{"compound": "Ba2Bi2Sn", "space_group": "P4/mbm", "system": "(100) face, film thickness 8.4 Å", "method": "PET-OMAD-S (machine-learned potential)", "remark": "doubtful: the cells may differ in a second way, such as a distortion that only some of them made, so their differences needn't come from the stated change", "surface energy [J/m2]": 0.41}
{"compound": "AuMgSr2", "space_group": "P4/mmm", "system": "(110) face, film thickness 8.1 Å", "method": "GGA-PBEsol", "surface energy [J/m2]": 0.55}